{"formula": "Nd2MgNi2", "sg": "P4/mbm", "xc": "r2SCAN meta-GGA", "elastic constant C11 [GPa]": 82.8, "elastic constant C12 [GPa]": 54.3, "elastic constant C13 [GPa]": 54.2, "elastic constant C33 [GPa]": 92.7, "elastic constant C44 [GPa]": 35.0, "elastic constant C66 [GPa]": 33.8}
{"formula": "ordered Ta2W0.5Mo0.5", "sg": "No. 123", "xc": "r2SCAN meta-GGA", "elastic constant C11 [GPa]": 348, "elastic constant C12 [GPa]": 169, "elastic constant C13 [GPa]": 170, "elastic constant C33 [GPa]": 339, "elastic constant C44 [GPa]": 45.1, "elastic constant C66 [GPa]": 43.8}
{"formula": "NiAuAs4", "sg": "No. 14", "xc": "r2SCAN meta-GGA", "elastic constant C11 [GPa]": 230, "elastic constant C12 [GPa]": 56.6, "elastic constant C13 [GPa]": 56.4, "elastic constant C22 [GPa]": 227, "elastic constant C23 [GPa]": 55.3, "elastic constant C33 [GPa]": 226}
{"formula": "Na2HPO4·H2O", "sg": "P-1", "xc": "r2SCAN meta-GGA", "elastic constant C24 [GPa]": 3.6, "elastic constant C25 [GPa]": 1.1, "elastic constant C26 [GPa]": -7.5, "elastic constant C34 [GPa]": 5.8, "elastic constant C35 [GPa]": -2.3, "elastic constant C36 [GPa]": -4.1}
{"formula": "Co8O2(AsO6)(AsO4)2", "sg": "No. 12", "xc": "r2SCAN+U", "elastic constant C44 [GPa]": 53.1, "elastic constant C55 [GPa]": 68.8, "elastic constant C66 [GPa]": 60.4, "elastic constant C15 [GPa]": 22.3, "elastic constant C25 [GPa]": -6.9, "elastic constant C35 [GPa]": 0.4}
{"formula": "ordered Hf0.5Ti0.5Ir2Zn", "sg": "No. 123", "xc": "r2SCAN meta-GGA", "elastic constant C11 [GPa]": 400, "elastic constant C12 [GPa]": 126, "elastic constant C13 [GPa]": 191, "elastic constant C33 [GPa]": 337, "elastic constant C44 [GPa]": 138, "elastic constant C66 [GPa]": 80.0}
{"formula": "HfTaP", "sg": "No. 62", "xc": "r2SCAN meta-GGA", "elastic constant C44 [GPa]": 139, "elastic constant C55 [GPa]": 87.5, "elastic constant C66 [GPa]": 148}
{"formula": "lisiguangite (BiCuPtS3)", "xc": "r2SCAN meta-GGA", "elastic constant C44 [GPa]": 19.9, "elastic constant C55 [GPa]": 39.7, "elastic constant C66 [GPa]": 41.8}
{"formula": "MgRu2O6", "sg": "No. 136", "xc": "r2SCAN meta-GGA", "elastic constant C11 [GPa]": 243, "elastic constant C12 [GPa]": 195, "elastic constant C13 [GPa]": 138, "elastic constant C33 [GPa]": 423, "elastic constant C44 [GPa]": 95.6, "elastic constant C66 [GPa]": 195}
{"formula": "Y4Ir2In5", "sg": "P2/m", "xc": "r2SCAN meta-GGA", "elastic constant C46 [GPa]": 6.3}
{"formula": "CuCoTe4", "sg": "No. 12", "xc": "r2SCAN meta-GGA", "elastic constant C11 [GPa]": 78.7, "elastic constant C12 [GPa]": 41.4, "elastic constant C13 [GPa]": 26.1, "elastic constant C22 [GPa]": 110, "elastic constant C23 [GPa]": 19.3, "elastic constant C33 [GPa]": 93.8}
{"formula": "CaS2O7", "sg": "No. 2", "xc": "r2SCAN meta-GGA", "elastic constant C44 [GPa]": 15.9, "elastic constant C55 [GPa]": 25.4, "elastic constant C66 [GPa]": 11.1, "elastic constant C14 [GPa]": -4.0, "elastic constant C15 [GPa]": 2.3, "elastic constant C16 [GPa]": -7.9}